First-principles data

Al1 N2 Ti1 (I4_1/amd, tetragonal), Br interstitial, another low site, Br takes a site of N and pushes that atom out, Br next to 3 Al and 3 Ti and 11 N, host N displaced off the lattice sites, 0.10 Å from the nearest ideal N site / r²SCAN / shortest Br-Al interatomic distance 2.33 angstrom / shortest Br-Ti interatomic distance 2.34 angstrom / shortest Br-N interatomic distance 2.75 angstrom